Calculated properties

| crystal | space group | case | theory | remark | surface energy [J/m2] |
|---|---|---|---|---|---|
| tetragonal rutile VO2 | - | (110) face, 12.8 Å film | LDA | doubtful: it includes the strain energy of another functional's geometry | 0.73 |
| HfB12 | Fm-3m | (001) surface, 7.3 Å film | r2SCAN+rVV10 | doubtful: it includes the strain energy of another functional's geometry | 4.25 |
| NiAu4Zn3 | P4/mmm | (110) face, 4.4 Å film | GGA-PBEsol | - | 1.02 |
| CaSb | R3m | (11-20) face, 9.7 Å film | PET-OMAD-S (machine-learned potential) | - | 0.69 |
| MgZn2O3 | P-3m1 | (11-20) surface, 4.5 Å film | optB88-vdW | doubtful: it includes the strain energy of another functional's geometry | 2.24 |
| Fe2Ir | C2/m | (100) face, 16.7 Å film | GGA-PBEsol | - | 3.00 |
| alpha-Sr2VO4 | I4/mmm | (001) face, 6.3 Å film | rev-vdW-DF2 | doubtful: it includes the strain energy of another functional's geometry | 0.81 |
| CsO | Cmce | (110) surface, 10.6 Å film | r2SCAN+D4 | - | 0.28 |
| Ta5Mn4Fe | P4/mmm | (110) surface, 4.3 Å film | HISS | doubtful: it includes the strain energy of another functional's geometry | 2.51 |
| Cu2Ni3Ge2 | R-3m | (0001) surface, 12.3 Å film | r2SCAN+rVV10 | - | 1.47 |
| Pt5Ni4 | C2/m | (001) surface, 22.7 Å film | MEAM (force field) | - | 1.84 |
| Co3Ga2 | P4/mmm | (110) face, 5.9 Å film | HSE | doubtful: it includes the strain energy of another functional's geometry | 1.10 |
| Fe3Al2 | Fdd2 | (010) face, 12.3 Å film | MACE-MPA-0 (machine-learned potential) | doubtful: the cells may differ in a second way, such as a distortion that only some of them made, so their differences needn't come from the stated change | 1.72 |
| CaNi2Cu4 | I4/mmm | (101) surface, 3.8 Å film | r2SCAN+rVV10 | - | 1.98 |
| BaZn2AsSb | P4/nmm | (100) surface, 7.3 Å film | r2SCAN+SOC | doubtful: it includes the strain energy of another functional's geometry | 0.49 |
| Ga2Al3P4As | Imm2 | (010) face, 3.9 Å film | HSE | - | 0.70 |
| Pb2Sn2S3Te | P-1 | (100) face, 6.9 Å film | HISS | doubtful: it includes the strain energy of another functional's geometry | 0.52 |
| TaW2Mo4 | Cm | (010) surface, 4.7 Å film | GGA-PBEsol | - | 3.85 |
| B5As3Sb2 | C2 | (100) face, 11.7 Å film | GGA-PBEsol | - | 1.66 |
| RhAsP | P21/c | (110) face, 8.0 Å film | r²SCAN | - | 1.56 |
| CuTiGe | P63mc | (11-20) face, 6.1 Å film | PET-OMAD-S (machine-learned potential) | - | 1.77 |
| Sr2Ga2Al | C2/m | (010) face, 6.9 Å film | MACE-MPA-0 (machine-learned potential) | - | 0.67 |
| Pt4Pd4Zn | I4/mmm | (110) face, 5.8 Å film | LDA | doubtful: it includes the strain energy of another functional's geometry | 2.30 |
| Sc2SbBi | Pbcm | (010) face, 10.8 Å film | HISS | doubtful: it includes the strain energy of another functional's geometry | 0.91 |